With optPBE-vdW, we obtain for the (100) surface of ThZn4 [I4/mmm] (4.2 Å film) (remark: doubtful: it includes the strain energy of another functional's geometry) a surface formation energy of 1.17 J m⁻².
With rVV10, we obtain for ScBiTe3 [R3m] a softest optical mode frequency at q = 0 (negative if unstable) of 37.93 cm^-1.
Calculations on a neutral aluminum vacancy (site 3 of 3) in La₂Pt₃Al₄Sn [#115] (30-atom cell) with optPBE-vdW yield a density of electronic states g(E) within roughly 0.4 eV on either side of the Fermi level of 0.636 states/eV per atom.
Calculations on HfTiNb₂Ge₂ (100) [#107] (3.8 Å film) with r²SCAN yield a computed band gap of 0.00 eV.
Calculations on Pt₃SSe₃Te₂ (010) [#8] (3.9 Å film) with r²SCAN yield a computed band gap of 0.49 eV.
Calculations on a calcium-for-strontium substitution in B1 strontium oxide (1 in 16) with HSE06 (remark: doubtful: it includes the strain energy of another functional's geometry) yield a substitution energy of -0.25 eV.
Calculations on a chlorine-for-bromine substitution in Tl₅Te₂Br [#140] (1 in 4) with PBEsol yield a substitution energy of -0.06 eV.
With rev-vdW-DF2, we obtain for a silicon-for-nitrogen substitution (site 3 of 4) in Sr₂NbN₃ [#15] (1 in 12) (remark: doubtful: it includes the strain energy of another functional's geometry) a substitution energy of 3.51 eV.
Calculations on Ge substituting for Zn in ilmenite-type ZnSnO3 [R-3] (1 in 8) with r²SCAN0 yield a computed energy gap between occupied and unoccupied states of 2.795 eV.
Calculations on ReGa₃ (100) [#136] (16.2 Å film) with PBEsol yield a work function φ of 4.38 eV.
With r²SCAN, we obtain for Ta₂NbMo₅ (100) [#139] (6.7 Å film) a surface formation energy of 3.06 J m⁻².
Calculations on RuCo₂Ni₃Al₆ (100) [#10] (6.0 Å film) with PBEsol yield a density of electronic states g(E) within roughly 0.2 eV on either side of the Fermi level of 0.707 states/eV per atom and a highest spin moment of any atom of 0.000 Bohr magnetons.
With PBEsol, we obtain for Cs₂K₂ZnBi₂ [#166] a formation energy of -0.35 eV/atom.
Calculations on a carbon-for-oxygen substitution (next to 3 Al and 1 Ti) in beta-aluminum titanate (1 in 30) with PBEsol+SOC yield a net magnetic moment of the simulation cell (spin only) of 2 Bohr magnetons, a highest spin moment of any atom of 0.717 Bohr magnetons and a magnitude of the largest atomic orbital magnetic moment of 0.001 Bohr magnetons.
Calculations on BaRhPdSb2 [P4/nmm] with optB88-vdW yield a computed band gap of 0.00 eV.
Calculations on a neutral magnesium-on-silver antisite (next to 6 Ag and 6 Ga) in MgAg₅Ga₆ [#12] (36-atom cell, from the pure elements) with PET-OMAD-S (machine-learned potential) yield a formation energy E_f of -0.33 eV.
Calculations on SiSn (100) [#53] (4.2 Å film, hydrogen-capped) with PBEsol yield an E_surf with the bulk solid and H₂ molecules as reference states of 0.252 J m⁻².
Calculations on Ta substituting for Ti in TiSi2 [C2/c] (1 in 10) with r²SCAN yield a substitution energy of 0.72 eV.
Calculations on an ultrathin sheet of ZrSnS₄ [#15] (1 layer) with TM yield a valence band maximum below the vacuum level of 6.79 eV.
With PBEsol, we obtain for Ti₃Se (010) [#63] (14.1 Å film) a work function φ of 3.94 eV.
Calculations on an ultrathin sheet of PbZnSe₂ [#186] (2 layers) with rev-vdW-DF2 yield a cleavage energy Ecl of 1.17 J m⁻².
With HSE06, we obtain for a neutral Ir vacancy (5-fold site) in La2Ir3AgGa4 [P-4m2] (30-atom cell, from the pure elements) (remark: doubtful: it includes the strain energy of another functional's geometry) a formation energy E_f of 1.35 eV.
With r²SCAN, we obtain for Y2AlIr3 [R-3m] a mean atomic volume of 17.9 A^3/atom.
With HSE06, we obtain for a neutral iridium-on-aluminum antisite (5-fold site) in LaIr₂Al₃ [#63] (24-atom cell, from the pure elements) (remark: doubtful: it includes the strain energy of another functional's geometry) a formation energy E_f of 1.57 eV.
Calculations on a manganese-for-silicon substitution in stannite Cu₂HgSiTe₄ (1 in 4) with r²SCAN+rVV10 (remark: doubtful: the moment doesn't fit the electron count, so bands are partly filled on this k-mesh) yield a net magnetic moment of the simulation cell (spin only) of 3.222 Bohr magnetons and a highest spin moment of any atom of 4.177 Bohr magnetons.
Calculations on ZrWN₂ [#174] with HSE06 yield a density of electronic states g(E) within roughly 0.4 eV on either side of the Fermi level of 0.114 states/eV per atom.
With PBEsol, we obtain for Ta₂WGe₆ [#21] a density of electronic states g(E) within roughly 0.2 eV on either side of the Fermi level of 0.307 states/eV per atom, a G_VRH of 119.5 GPa, a Young's modulus E in the Hill approximation of 291.3 GPa, a Poisson's ratio (Voigt–Reuss–Hill average) of 0.219, a vL (polycrystal) of 5.336 km s⁻¹ and a vt (polycrystal) of 3.200 km s⁻¹.
Calculations on Au6Ag5Cu [Immm] with HSE12s yield a computed band gap of 0.00 eV.
With optB88-vdW, we obtain for a zirconium-for-scandium substitution in scandium digermanide [#15] (1 in 10) (remark: doubtful: it includes the strain energy of another functional's geometry) a substitution energy of -0.08 eV.
With HISS, we obtain for W₄SiSe₇ [#187] (close pair) (remark: doubtful: it includes the strain energy of another functional's geometry) a defect pairing energy (negative when pairing is favourable) of -0.777 eV.
With SOGGA, we obtain for a sulfur-for-carbon substitution (site 2 of 3) in Zr₈C₅N₃ [#166] (1 in 10) (remark: doubtful: it includes the strain energy of another functional's geometry) a substitution energy of -0.35 eV.
Calculations on NaCl-type cerium monoxide (110) (12.2 Å film) with PBEsol yield a density of electronic states g(E) within roughly 0.2 eV on either side of the Fermi level of 2.079 states/eV per atom.